compound & symmetry & case & theory & remark & result \\
\hline
(100) A15 V3As surface & - & - & DFT-PBEsol & - & work function 3.95 eV \\
tetragonal Ca3Mn2O7 & - & - & DFT (r2SCAN) & - & shear modulus 104 GPa; Young's modulus 261 GPa \\
PbAlO(BO3) & Pnma & - & DFT (r2SCAN) & - & bulk modulus 87 GPa \\
Ba2S3 & I41md & - & HSEsol & - & net moment 0.00 μB/atom \\
(10-10) FeGa surface & No. 166 & - & DFT (r2SCAN) & - & work function 4.51 eV \\
Gd7TmMo12O48 & Cm & - & hybrid DFT (HSE06) & 4f levels left out & calculated band gap 5.03 eV \\
InGaSeS2 & No. 36 & - & hybrid DFT (HSE06) & - & calculated least direct gap 2.79 eV; calculated band gap with spin-orbit coupling 2.62 eV; density 4.24 g/cm³; energy above competing phases 6 meV/atom \\
Cs2GeTe4 & No. 62 & - & r2SCAN+rVV10 & - & net moment 0.00 μB/atom \\
C15 ZrMo2 & No. 227 & - & DFT (r2SCAN) & +0.25 eV and +0.71 eV on other faces & adsorption energy of C by r2SCAN 0.20 eV \\
Cs3LaV2O8 & No. 164 & ion: Cu, by: interstitial, directions: 1 & a learned potential (on structures that it relaxed and DFT didn't) & - & migration barrier for interstitial Cu along the easiest path, by a learned potential 0.958 eV \\
ScSe3 & Cmcm & (010) surface & r2SCAN+rVV10 & - & work function 5.34 eV \\
ordered Mg0.2Zn0.8Te & No. 156 & - & hybrid DFT (HSE06) & - & calculated least direct gap 2.27 eV; calculated band gap with spin-orbit coupling 1.97 eV \\
PdAsTe & No. 198 & - & DFT (r2SCAN) & - & shear modulus 39 GPa; Young's modulus 104 GPa \\
Ba5Ga4Se10 & Fmm2 & (101) surface & DFT (r2SCAN) & - & surface energy 0.39 J/m2 \\
Mg3CdO4 & Pmn21 & - & DFT (r2SCAN) & - & volume 12.8 Å³/atom \\
ScPtP & No. 187 & - & DFT (r2SCAN) & - & energy of formation -1.34 eV/atom \\
Ra3Ga2O6 & No. 139 & - & HISS & - & calculated band gap by HISS 2.84 eV; calculated excess of the least direct gap over the band gap by HISS 0.38 eV \\
ScNbO4 (scandium niobate) & No. 15 & - & DFT (r2SCAN) & - & bulk modulus 166 GPa \\
ZnInAsTe & Pmn21 & - & hybrid DFT (HSE06) & - & calculated least direct gap 1.14 eV; calculated band gap with spin-orbit coupling 0.93 eV; density 5.53 g/cm³; energy above competing phases 11 meV/atom \\
Li4Ca3P4 & No. 71 & - & hybrid DFT (HSE06) & - & calculated least direct gap 0.80 eV; density 2.32 g/cm³; energy above competing phases -1 meV/atom \\
YBrF2 & No. 166 & - & hybrid DFT (HSE06) & - & calculated band gap 6.20 eV \\
BaPb2As2 & R-3m & - & r2SCAN+rVV10 & - & shear modulus 23 GPa; Young's modulus 57 GPa \\
(102) RuSi4P4 surface & No. 1 & - & DFT (r2SCAN) & may be polar & surface energy 1.49 J/m2 \\
V12NiGa3 & No. 47 & - & DFT (r2SCAN) & - & volume 13.3 Å³/atom \\